Simulation summary

Crystal & Space group & Functional & Smallest interatomic separation [angstrom] \\
\hline
Hf6C3N2O & C2/m & DFT (r2SCAN) & 2.227 \\